First-principles data

Task: estimate the PET-OMat-S (machine-learned potential) result for Sr2TeCl2 [P-3m1] (remark: without LO-TO splitting).
Answer: maximum zone-center phonon frequency (no LO-TO splitting) 173 cm^-1

Q: What does r2SCAN+SOC give for ScRu3B2 [P6/mmm, hexagonal] (fixed LuRu3B2 cell)?
A: The density of states within about 0.2 eV of the Fermi energy is 0.619 states/eV per atom.